Computed values

Within HSE06 on r2SCAN geometries, an O atom (bonded to 2 Ga and 1 Zn; 2.88 Å from the defect) at an O vacancy (charge 0; the missing O was bonded to 3 Ga and 1 Zn; nearest metals Ga at 1.6 Å, Ga at 1.7 Å, Ga at 2.1 Å, Zn at 2.4 Å and Ga at 3.1 Å) in a-GaZnO (Ga:Zn = 1:2) (remark: such values missed their lab check; a learned potential made the glass) is found to have a quadrupole coupling C_Q of ¹⁷O of 5.76 MHz.